Computed values

Crystal & Symmetry & Case & Theory & Remark & Result \\
\hline
CCr$_{2}$Pd$_{2}$ & R$\bar{3}$m, #166 & (10$\bar{1}$1) facet, thickness t = 9.6 Å & GGA-PBEsol & - & γ$_{surf}$ 2.17 J m-2 \\
PdRb$_{2}$SSe & Cmc2$_{1}$, #36 & - & PET-MAD-S 1.6 (machine-learned potential) & - & minimum optical phonon frequency ω$_{min}$ at the Γ point (imaginary modes negative) 14.86 cm^-1 \\
ordered Mg$_{0.4}$Zn$_{0.6}$S & I$\bar{4}$m2, #119 & - & PBE0-1/3 & - & calculated width of the largest electronic gap close to E$_{F}$ 4.965 eV; calculated HOMO-LUMO energy gap ΔE$_{HL}$ 4.965 eV \\
RhPt3In & Cmcm & - & HSE & - & mean density of states in a window of roughly ±0.2 eV centred on E$_{F}$ 0.631 states/eV per atom \\
BaBr$_{2}$ & P31m, #157 & La$_{Ba}$ center (site 1 of 2), 1 out of 9 & AM05 & - & calculated width of the largest electronic gap close to E$_{F}$ 3.645 eV; calculated HOMO-LUMO energy gap ΔE$_{HL}$ 0.000 eV \\
S$_{4}$Tl$_{4}$Zr & C2/m, #12 & Ca$_{Tl}$ center (4-fold site), 1 out of 12 & LDA & doubtful & total spin magnetic moment of the cell 0.000 μB; max. atomic spin moment m$_{s}$ 0.000 μB \\
BaO$_{8}$V$_{3}$ & P2$_{1}$/m, #11 & Cl$_{O}$ center (site 6 of 6), x_Cl = 3.12% & r2SCAN+D3(BJ)-ATM & - & total spin magnetic moment of the cell 5 μB; max. atomic spin moment m$_{s}$ 0.757 μB \\
ordered Ba$_{0.25}$Ca$_{0.75}$Al$_{2}$ & Cm, #8 & Sn$_{Al}$ center (site 2 of 4), 1 out of 24 & r2SCAN+SOC & - & mean density of states in a window of roughly ±0.4 eV centred on E$_{F}$ 0.466 states/eV per atom \\
IrSi$_{2}$Y$_{2}$ & P4/mbm, #127 & (100) facet, thickness t = 9.7 Å & GGA-PBEsol & - & γ$_{surf}$ 1.68 J m-2 \\
BaGeIrSn & P4/nmm, #129 & (100) facet, thickness t = 4.2 Å & r2SCAN+D3(BJ) & - & γ$_{surf}$ 0.92 J m-2 \\
U2AsN2 & P-3m1 & neutral N vacancy, 30-atom cell, from the pure elements & GGA-PBEsol & - & ΔE$_{f}$ 3.71 eV \\
Al5P3AsSb & R3m & O substituting for P (site 2 of 3), 1 in 12 & GGA-PBEsol & doubtful & total spin magnetic moment of the cell 0.333 μB; max. atomic spin moment m$_{s}$ 0.048 μB \\